1. HfOs in Pm-3m: r2SCAN meta-GGA bulk modulus 237 GPa